Within r2SCAN+SOC, conduction electrons in MgO<sub>6</sub>PdSr<sub>3</sub> (space group No. 167) (remark: The electrons are so heavy that they may hop rather than move in bands, which the calculation assumes) is found to have a peak τ-scaled power factor σS²/τ at 300 K of 20 ×10¹⁰ W/(m K² s), a peak τ-scaled power factor σS²/τ at 600 K of 22 ×10¹⁰ W/(m K² s) and a peak τ-scaled power factor σS²/τ at 900 K of 21 ×10¹⁰ W/(m K² s).
Conduction electrons in KO<sub>12</sub>PS<sub>2</sub>Sb<sub>2</sub> (space group No. 2) was studied in r2SCAN+SOC, where its peak τ-scaled power factor σS²/τ at 300 K equals 7.3 ×10¹⁰ W/(m K² s), its peak τ-scaled power factor σS²/τ at 600 K equals 14 ×10¹⁰ W/(m K² s) and its peak τ-scaled power factor σS²/τ at 900 K equals 17 ×10¹⁰ W/(m K² s).
Conduction electrons in H<sub>6</sub>Na<sub>3</sub>Rh (space group No. 62) was studied in r2SCAN+SOC, where its peak τ-scaled power factor σS²/τ at 300 K equals 7.2 ×10¹⁰ W/(m K² s), its peak τ-scaled power factor σS²/τ at 600 K equals 20 ×10¹⁰ W/(m K² s) and its peak τ-scaled power factor σS²/τ at 900 K equals 32 ×10¹⁰ W/(m K² s).
Within r2SCAN+SOC, conduction electrons in LaO<sub>3</sub>Y (space group No. 11) is found to have a peak τ-scaled power factor σS²/τ at 300 K of 3.3 ×10¹⁰ W/(m K² s), a peak τ-scaled power factor σS²/τ at 600 K of 8.9 ×10¹⁰ W/(m K² s) and a peak τ-scaled power factor σS²/τ at 900 K of 15 ×10¹⁰ W/(m K² s).